First-principles data

[r²SCAN] IrSi in Pnma, MnP-type structure, axes b < a < c: q_Bader(Si), site coordinated by 6 Ir + 2 Si = 1.32 e, q_Bader(Ir), site coordinated by 6 Si + 2 Ir = -1.32 e
[r2SCAN on r2SCAN+rVV10 geometries] β-Si3N4 (10-10) surface without adsorbates, surface Si atom (bonded to 3 N; 0.2 Å below the adsorbate-free surface's top heavy atom; Si-N 1.64 to 1.68 Å) beside reacted SiCl4 (split into Cl2Si (on N) and 2 × Cl (on Si)), at a coverage of 0.76/nm² (remark: other products may be lower): ground-state QTAIM charge of Si = 2.96 e, Bader charge of Si with the core hole (hole charge included) = 2.79 e
[r²SCAN] 4H-SiC, Ag_Si, 4H polytype, charge -3, on the Si site with 4 C at 1.88 to 1.89 Å, atom: Si with 4 C at 1.79 to 1.91 Å, 3.2 Å from the defect: Si Bader charge q (ground state) = 2.74 e, shift in the QTAIM atomic charge of Si from its value in the defect-free crystal = 0.01 e
[r2SCAN on r2SCAN+rVV10 geometries] clean C54-TiSi2(001), Si atom (bonded to O and 3 C) of intact adsorbed SiMe3(OMe), at a coverage of 0.64/nm² (remark: the thin slab distorts; the surface is metastable, as it has a lower form; at best metastable, as a reacted form is lower; a bond of the surface opens): ground-state QTAIM charge of Si = 2.88 e
[r2SCAN on r2SCAN+rVV10 geometries] bare NiSi(010), in the setting Pnma, whose b is the shortest axis, surface Si atom (bonded to 4 Ni and Si, and to C of the adsorbate; level with the adsorbate-free surface's top heavy atom) beside intact adsorbed CoCp2, coverage 0.89 per nm² (remark: the thin slab distorts; the surface is metastable, as it has a lower form; partly dissociated, with a bond stretched by over 18%; a bond of the surface opens): ground-state QTAIM charge of Si = 0.87 e, Bader charge of Si with the core hole (hole charge included) = -0.02 e
[r2SCAN on r2SCAN+rVV10 geometries] Cl/Si0.5Ge0.5(100)-(2×1) with two Cl per dimer, one on each atom, surface Si atom (bonded to Cl and 2 Ge, and to Cl of the adsorbate; 1.1 Å below the adsorbate-free surface's top heavy atom) beside reacted Cl2 (split into 2 × Cl (on Si)), at a coverage of 0.82/nm² (remark: one random arrangement of the alloy; other products may be lower): ground-state QTAIM charge of Si = 1.56 e, Bader charge of Si with the core hole (hole charge included) = 0.87 e
[r2SCAN on r2SCAN+rVV10 geometries] bare zinc-blende ZnS(110), Si atom (bonded to 3 C and Cl) of intact adsorbed SiMe3Cl, at a coverage of 0.82/nm²: ground-state QTAIM charge of Si = 2.79 e, Bader charge of Si with the core hole (hole charge included) = 1.86 e, extra electrons in the adsorbate's Bader volumes with the core hole relative to the ground state (overestimate of charge transfer) = 0.11
[r2SCAN on r2SCAN+rVV10 geometries] fluorinated β-Ga2O3(010) with 2.9 terminal and 8.7 bridging F per nm², Si atom (in C3H9Si; bonded to 3 C, and to F of the surface) of reacted SiMe3Cl (split into C3H9Si (on F) and Cl (on Ga)), at a coverage of 0.73/nm² (remark: the surface is metastable, as it has a lower form; other products may be lower): ground-state QTAIM charge of Si = 2.88 e, Bader charge of Si with the core hole (hole charge included) = 2.09 e, extra electrons in the adsorbate's Bader volumes with the core hole relative to the ground state (overestimate of charge transfer) = 0.17
[r2SCAN on r2SCAN+rVV10 geometries] adsorbate-free (111) surface of CoSi2 with Si/Co/Si as its top three atomic layers, surface Si atom (bonded to 3 Co and 3 Si, and to Cl of the adsorbate; level with the adsorbate-free surface's top heavy atom; one of 3 alike) beside reacted WCl6 (split into Cl5W (on Co and Si) and Cl (on Si)), at a coverage of 0.91/nm² (remark: other products may be lower): ground-state QTAIM charge of Si = 0.97 e, Bader charge of Si with the core hole (hole charge included) = 0.01 e, spread of the Si 2p3/2 initial-state shifts across like atoms (highest minus lowest) = 0.09 eV